First-principles data

At the PBE+D3(BJ) level, a neutral Se monovacancy (next to 3 Ti) in MoTiSe<sub>4</sub> (space group P-6m2) (24-atom supercell) shows a density of states within about 0.4 eV of the Fermi level of 0.302 states/eV per atom. According to PET-MAD-S 1.6 (machine-learned potential), CsKPt4Se6 (space group R3m) has an energy of formation of -0.76 eV per atom. According to GGA-PBE, ferroelectric LN (space group R3c) has a lattice constant a of 5.189 Å and a lattice constant c of 14.01 Å. In experiments on it, a = 5.148 Å (trigonal, single crystal). At the PBE+SOC level, the (110) surface plane of Cs<sub>2</sub>BrI (space group P4/mmm) (film 12.4 angstroms in thickness) shows a calculated smallest direct gap of 3.412 eV. At the PBE+D3(BJ) level, a sheet of HfSTe (space group P3m1) (2 layers) shows a mean distance to the nearest neighbour of 2.653 Å, a height between the outermost atoms of 9.495 Å and a mean spacing of the layers of 6.266 Å. According to PBE+D3(BJ), a neutral W-on-Mo antisite defect in MoWS<sub>3</sub>Se (space group P3m1) (24-atom supercell) has a mean outward shift of the defect site's first shell of neighbours of 0.001 Å and a largest shift of a host atom of 0.005 Å. At the LDA level, a (11-20) film of B2NP (about 7 Å thick (on the ordered crystal's own axes)) shows an ionization potential of 5.22 eV. According to AM05, a (110) film of MnCoPtNi (about 8 Å thick (on the ordered crystal's own axes), with Fe for the outermost Mn) has a density of states within about 0.2 eV of the Fermi level of 1.062 states/eV per atom, a spin polarisation near the Fermi level of -44.34 % and a largest spin moment on one atom of 3.053 μB. According to GGA-PBE, a neutral Pt-on-Si antisite in Sc2Pt3Si2 (space group Pbam) (28-atom cell) has a mean outward shift of the defect site's first shell of neighbours of 0.043 Å and a largest shift of a host atom of 0.396 Å. At the GGA-PBE level, a slab cut parallel to the (100) plane of BeLiAs (≈9-Å-thick layer with the outermost Li substituted by In, indices in the ordered crystal's lattice basis) shows a mean distance to the nearest neighbour of 2.440 Å, a height between the outermost atoms of 9.333 Å and a distance from a replaced site to the nearest atom of the rest of the film of 3.050 Å. At the GGA-PBEsol level, the (001) surface plane of TiHf<sub>2</sub>C<sub>3</sub> (space group Immm) (film 19.1 angstroms in thickness) shows a surface energy of 3.83 J/m². According to GGA-PBEsol, Pt<sub>3</sub>PdGe<sub>2</sub>Si<sub>2</sub> (space group Pm) has an energy of formation of -0.62 eV per atom. At the HSE level, the (11-20) surface of CdBe4S3Se2 (space group R3m) (5.4 Å film) shows a calculated band gap of 3.40 eV. At the PET-MAD-S 1.6 (machine-learned potential) level, alpha-germanium monoselenide (remark: doubtful: it includes the strain energy of another functional's geometry) shows an energy of formation of -0.18 eV per atom. When it is measured, the formation enthalpy is -50.3 kJ/mol, or -0.261 eV/atom (298.15 K, fluorine combustion calorimetry). At the r²SCAN level, the (10-10) surface plane of thallium pyrovanadate (space group P-3m1) (film 15.8 angstroms in thickness) shows an ionization potential of 5.90 eV. According to GGA-PBE, the (10-10) surface plane of NbTa<sub>2</sub>N<sub>3</sub> (space group P-62m) (film 18.0 angstroms in thickness) (remark: doubtful: it includes the strain energy of another functional's geometry) has a surface energy of 3.24 J/m². At the r2SCAN+D3(BJ)-ATM level, Te substituting for Sb (site 1 of 7) in Ga4Al3Sb7 (space group Cm) (1 in 21) (remark: doubtful: it includes the strain energy of another functional's geometry) shows a substitution energy of 0.42 eV. According to r²SCAN, CaCu5-type Cu<sub>5</sub>La has a volume of 15.6 Å³ per atom. At the GGA-PBEsol level, Ag<sub>2</sub>Li<sub>2</sub>Cl<sub>3</sub>Br (space group R3m) shows a volume of 19.3 Å³ per atom. At the MACE-MPA-0 (machine-learned potential) level, the (001) surface plane of moganite (silicon dioxide) (space group C2/c) (film 13.7 angstroms in thickness) shows a surface energy of 1.94 J/m². In experiments on SiO2 (phase not stated), the mean surface energy is 0.287 J/m². According to GGA-PBE, an I-on-Te substitution in wurtzite magnesium telluride (space group P6<sub>3</sub>mc) (-0.5% biaxial strain in the (0001) plane, 1/18 doping) has a substitution energy of 1.54 eV. According to SevenNet-0 (machine-learned potential), PdCoNi5AgIn4 (space group Pmm2) has an energy of formation of 0.00 eV per atom. According to GGA-PBE, a Zn-on-Pt substitution (next to 2 Ge, 2 Ni, 2 Pt and 4 Si) in NiPtGeSi (space group Pm) (1 out of 8) has a density of states within about 0.4 eV of the Fermi level of 0.357 states/eV per atom. According to r²SCAN, a Ga-on-Si substitution (site 4 of 7) in SnSi<sub>7</sub>C<sub>4</sub>Ge<sub>4</sub> (space group P3m1) (14.3% Ga doping) has a density of states within about 0.4 eV of the Fermi level of 0.116 states/eV per atom.